First-principles data

Formula, Symmetry, System, Method, Result
C10H6Cl4GaNSe2, #2, -, r²SCAN+rVV10, hole effective mass along [100] 2.0 m0; hole effective mass at 4° from the b axis 12 m0
CaGa6Te10, C2, -, r²SCAN+rVV10, heat of formation -0.57 eV per atom
ZnSO4, #31, -, r2SCAN, S–O nearest-neighbor distance 1.46 Å; Zn–O nearest-neighbor distance 2.02 Å
Li4GeV2SiO10, P-4m2, -, r²SCAN+U, energy separation to the next valence band of the same spin 0.00 eV
BaNpO3, Pm-3m, 237Np Mössbauer spectrum, r2SCAN, Np Mössbauer isomer shift with respect to NpAl2 -11 mm/s; quadrupolar coupling constant at the Np nucleus 0.00 mm/s
Cs3SrCu2Br9, #164, -, r²SCAN+rVV10, density-of-states mass of conduction electrons 2.0 m0; CB effective density of states at 300 K 7.2e+19 cm^-3; energy separation to the next conduction band of the same spin 0.00 eV; hole mass 1.5 m0; effective hole mass for density of states calculations 2.8 m0; valence band effective density of states Nv at 300 K 1.2e+20 cm^-3
Nb2Rh3In, #123, -, r2SCAN, number of electrons in occupied 4d states per Nb atom 4.0; normalized first moment of the occupied Nb 4d projected density of states about EF -2.55 eV; number of electrons in occupied 4d states per Rh atom 8.3; normalized first moment of the occupied Rh 4d projected density of states about EF -2.84 eV; number of electrons in occupied 5s states per In atom 1.0; normalized first moment of the occupied In 5s projected density of states about EF -6.77 eV
Mg2Co5P3, #36, -, r2SCAN, volume per atom 11.9 Å³/atom
La4Ag, #139, -, r2SCAN, ε2 at 3 eV excluding the intraband (Drude) term 8.4; ε2 at 5 eV excluding the intraband (Drude) term 3.6
CaAg2SnSe4, #23, -, r²SCAN+rVV10, effective mass of electrons along the crystallographic a axis 0.19 m0; electron effective mass along c 0.42 m0; electron effective mass along [010] 0.46 m0
Rb2BaNpO5, Immm, 237Np Mössbauer spectrum, r2SCAN, Np Mössbauer isomer shift with respect to NpAl2 -62 mm/s
Hf2Pd2Zn3, #12, -, r2SCAN, N_5d(EF) of Hf in states/(eV·Hf atom) 0.91; N_4d(EF) of Pd in states/(eV·Pd atom) 0.14; N_3d(EF) of Zn in states/(eV·Zn atom) 0.011
Cs3NbPo4, #217, -, HSE06, theoretical electronic band gap 1.68 eV
Ta4NiGe, #97, -, r2SCAN, elastic stiffness C11 369 GPa; elastic stiffness C12 170 GPa; elastic stiffness C13 137 GPa; elastic stiffness C33 413 GPa; elastic stiffness C44 125 GPa; elastic stiffness C66 135 GPa
BaSrTi2O6, #123, -, r2SCAN, principal EFG component Vzz at the Ba site 0.92 ×10²¹ V/m²; (Vxx − Vyy)/Vzz at the Ba site 0.00; magnitude of the Ba quadrupole coupling constant 5.26 MHz; max. NQR freq. (Ba) 2.63 MHz; principal EFG component Vzz at the Sr site -0.43 ×10²¹ V/m²; (Vxx − Vyy)/Vzz at the Sr site 0.00
Ta2TeSe2, #12, -, r²SCAN+rVV10, number of electrons in occupied 5d states per Ta atom 4.0; normalized first moment of the occupied Ta 5d projected density of states about EF -2.59 eV; number of electrons in occupied 5s states per Te atom 1.8; normalized first moment of the occupied Te 5s projected density of states about EF -11.81 eV; number of electrons in occupied 5p states per Te atom 4.1; normalized first moment of the occupied Te 5p projected density of states about EF -3.68 eV